| Compound | System | Method | Remark | Result |
|---|---|---|---|---|
| N2H4* → NH2NH* + H* on Mo(321) precovered with 2.7 CH2CHCH2/nm² | slab cell with a surface area of 1.11 nm² | harmonic transition-state theory on RPBE//rev-vdW-DF2 | the layer rearranges into a higher form than its reference, and a lower one may exist | 200 °C forward rate constant, log10(k/s⁻¹) 9.1; 300 °C forward rate constant, log10(k/s⁻¹) 9.7; 400 °C forward rate constant, log10(k/s⁻¹) 10.2 |
| the reaction Co(iPr-amd)2* → Co(CH3CH(CH3)NC(CH2)NCH(CH3)CH3)(iPr-amd)* + H* on Si-terminated CoSi2(111) precovered with 0.7 iPr-amd per nm² | 1.49 nm² cell, iPr-amd: N,N'-diisopropylacetamidinate | harmonic transition-state theory on RPBE//rev-vdW-DF2 | the barrier may be far too high, as the path may not begin at the reactant's lowest pose; may be too fast, as any rise to the separated fragments isn't counted; may be bound too weakly, as this method favours another spin; the reactant is unbound in this method, so this means little | 200 °C forward rate constant, log10(k/s⁻¹) 13.0; 300 °C forward rate constant, log10(k/s⁻¹) 13.1; 400 °C forward rate constant, log10(k/s⁻¹) 13.1 |
| dissociation of adsorbed HCOOH into adsorbed HCOO and H on the Ir(211) surface precovered with 1.6 MeCp ligands per nm² | slab cell with a surface area of 1.82 nm² | harmonic transition-state theory on optB88-vdW//rev-vdW-DF2 | the same calculation in rev-vdW-DF2 missed its lab check on clean surfaces' barriers | 200 °C forward rate constant, log10(k/s⁻¹) 12.6; 300 °C forward rate constant, log10(k/s⁻¹) 12.7; 400 °C forward rate constant, log10(k/s⁻¹) 12.7; log10 k_b (s⁻¹ per site, unit coverages) at 300 °C 1.8 |
| surface reaction Ti(CH3)Cl3_ad → Ti(CH3)Cl2_ad + Cl_ad on Al-terminated Al3Ti(110) in the presence of 17.1 coadsorbed H per nm² | slab cell with a surface area of 1.4 nm² | harmonic transition-state theory on r²SCAN+rVV10//rev-vdW-DF2 | the same calculation in rev-vdW-DF2 missed its lab check on clean surfaces' barriers; the search may have missed a lower arrangement of the layer; may be too fast, as any rise to the separated fragments isn't counted | 200 °C forward rate constant, log10(k/s⁻¹) 10.5; 300 °C forward rate constant, log10(k/s⁻¹) 10.8; 400 °C forward rate constant, log10(k/s⁻¹) 11.0 |
| the reaction Ni(CH3NC(CH3)NCH2)* → Ni* + CH3NC(CH3)NCH2* on Al-terminated NiAl(100) | - | harmonic transition-state theory on RPBE//rev-vdW-DF2 | the saddle has no imaginary mode on a rigid slab; an earlier saddle may be higher | 200 °C forward rate constant, log10(k/s⁻¹) 3.0; 300 °C forward rate constant, log10(k/s⁻¹) 4.7; 400 °C forward rate constant, log10(k/s⁻¹) 5.9; log10 k_b (s⁻¹ per site, unit coverages) at 300 °C 0.7 |
| NH3* + I* → NH2* + HI* on W(110) | - | harmonic transition-state theory on rev-vdW-DF2 | this method missed its lab check on barriers; a lower path, on which other bonds change too, may exist | log10 of the forward rate constant in site⁻¹ s⁻¹ at 200 °C and unit coverages -8.0; log10 of the forward rate constant in site⁻¹ s⁻¹ at 300 °C and unit coverages -4.4; log10 of the forward rate constant in site⁻¹ s⁻¹ at 400 °C and unit coverages -1.8; log10 k_b (s⁻¹ per site, unit coverages) at 300 °C 8.2 |
| the reaction Hf(N(CH3)2)(Cp)* → Hf(N(CH3)2)* + (Cp)* on Si-terminated HfSi(210) (axes b < c < a) | - | harmonic transition-state theory on RPBE//rev-vdW-DF2 | the saddle has no imaginary mode on a rigid slab; a much lower path may exist | 200 °C forward rate constant, log10(k/s⁻¹) -11.6; 300 °C forward rate constant, log10(k/s⁻¹) -7.3; 400 °C forward rate constant, log10(k/s⁻¹) -4.3; log10 k_b (s⁻¹ per site, unit coverages) at 300 °C 6.1 |
| ligand-loss step Al(CH3CH(CH2)CH3)3Cl(ad) → Al(CH3CH(CH2)CH3)2Cl(ad) + CH3CH(CH2)CH3(ad) on the Al-terminated Ni2Al3(10-11) slab | - | harmonic transition-state theory on RPBE//rev-vdW-DF2 | an earlier saddle may be higher | 200 °C forward rate constant, log10(k/s⁻¹) 9.4; 300 °C forward rate constant, log10(k/s⁻¹) 10.1; 400 °C forward rate constant, log10(k/s⁻¹) 10.6; log10 k_b (s⁻¹ per site, unit coverages) at 300 °C 3.5 |
| the reaction Rh(acac)(cod)* → Rh(acac)* + cod* on Rh(111) precovered with 5.1 O per nm² | 1.57 nm² cell, acac: acetylacetonate, cod: 1,5-cyclooctadiene | harmonic transition-state theory on RPBE//rev-vdW-DF2 | the barrier may be far too high, as the path may not begin at the reactant's lowest pose; only an estimate, as no saddle converged; may be too fast, as any rise to the separated fragments isn't counted; the reactant is unbound in this method, so this means little | 200 °C forward rate constant, log10(k/s⁻¹) -8.1; 300 °C forward rate constant, log10(k/s⁻¹) -4.2; 400 °C forward rate constant, log10(k/s⁻¹) -1.5 |
| the reaction Ru(Me-amd)2(CO)2* → Ru(CH3NC(CH3)NCH2)(Me-amd)(CO)2* + H* on Al/Ru-terminated RuAl(110) | Me-amd: N,N'-dimethylacetamidinate | harmonic transition-state theory on rev-vdW-DF2 | this method missed its lab check on barriers | 200 °C forward rate constant, log10(k/s⁻¹) 10.9; 300 °C forward rate constant, log10(k/s⁻¹) 11.3; 400 °C forward rate constant, log10(k/s⁻¹) 11.5; log10 k_b (s⁻¹ per site, unit coverages) at 300 °C 2.4; log10 of the reaction probability per gas-surface collision at 300 °C 0.0 |
| the reaction TiBr4* + Al* → TiBr3* + AlBr* on Al-terminated γ-TiAl(110) precovered with 17.5 Al per nm² | 1.37 nm² cell | harmonic transition-state theory on optB88-vdW//rev-vdW-DF2 | the same calculation in rev-vdW-DF2 missed its lab check on clean surfaces' barriers; may be too fast, as any rise to the separated fragments isn't counted | log10 of the forward rate constant in site⁻¹ s⁻¹ at 200 °C and unit coverages 8.9; log10 of the forward rate constant in site⁻¹ s⁻¹ at 300 °C and unit coverages 9.6; log10 of the forward rate constant in site⁻¹ s⁻¹ at 400 °C and unit coverages 10.1 |
| Rh(CH2CHCH2)(CO)2(ad) → Rh(CH2CHCH)(CO)2(ad) + H(ad) on Al/Rh-terminated RhAl(110) precovered with CH3CH(CH2)CH3 at 2.0 × 10¹⁴ cm⁻² | slab cell with a surface area of 1.01 nm² | harmonic transition-state theory on rev-vdW-DF2 | this method missed its lab check on clean surfaces' barriers; the layer rearranges into a higher form than its reference, and a lower one may exist; the barrier may be too high, as the path starts above the reactants' lowest state; may be too fast, as any rise to the separated fragments isn't counted | 200 °C forward rate constant, log10(k/s⁻¹) 4.8; 300 °C forward rate constant, log10(k/s⁻¹) 6.4; 400 °C forward rate constant, log10(k/s⁻¹) 7.5 |